DFT results

Compound & Symmetry & Case & Method & Remark & Result \\
\hline
YTiIr2Al & I-4m2 & neutral Va_Y, cell size N_atoms = 25 & HISS & - & density of states within about 0.4 eV of the Fermi level 0.479 states/eV per atom \\
TiGeO4 & P2_12_12 & Sb_Ge, 1 in every 8 substituted & DFT (PBEsol) & - & substitution energy 1.58 eV \\
V5Al & Cmmm & - & DFT-LDA & - & density of states within about 0.4 eV of the Fermi level 1.115 states/eV per atom \\
Sc5In3C4S4 & Cm & - & PET-OMat-S (machine-learned potential) & - & volume 16.0 Å³ per atom \\
Ga7PAs2Sb4 & Imm2 & neutral Sb vacancy (site 4 of 4), 28-atom cell & optB88-vdW & - & calculated gap between filled and empty levels 0.000 eV \\
Y3AuAl3Si2 (10-10) & P-62m & 12.0 Å thick & r2SCAN meta-GGA & - & mean distance to the nearest neighbour 2.737 Å; distance between the film's outermost nuclei 10.92 Å; shortest distance between two atoms 2.588 Å \\
Ag4Cu (110) & Pmmm & 6.8 Å thick & r²SCAN+SOC & doubtful & density of states within about 0.2 eV of the Fermi level 0.339 states/eV per atom \\
Ru3Co2Cu (010) & Amm2 & 7.9 Å thick & DFT (PBEsol) & - & density of states within about 0.2 eV of the Fermi level 1.340 states/eV per atom; spin polarisation near the Fermi level 0.45 %; largest spin moment on one atom 1.673 μB \\
Bi2Si3O9 & P6_3/m & Er_Bi, 1 in every 4 substituted & HSE06 hybrid DFT & doubtful & calculated widest gap near the Fermi level 5.018 eV \\
La3TiPd12 & P4/mmm & Hf_La (site 1 of 2), 1 in every 6 substituted & PET-MAD-S 1.6 (machine-learned potential) & - & substitution energy -0.02 eV \\
Rb3PtO4 & I4/mmm & neutral Va_Rb (8-fold site), 32-atom cell, μi = μi(pure element) & r²SCAN+rVV10 & - & formation energy 3.80 eV \\
TiMoAl2 (010) & Imm2 & 8.4 Å thick & mBEEF & - & density of states within about 0.2 eV of the Fermi level 0.693 states/eV per atom \\